compound	system	functional	remark	mean length of the Ca atom's bonds to the host (in the top atomic layer (a covered site)) [Å]
H-covered GaN(0001)-2×2 with N adatoms	neutral Ca atom on Ga's site, 1.05 nm² cell	r2SCAN+rVV10	includes a rearrangement of the surface; the polar slab has an unscreened field	2.24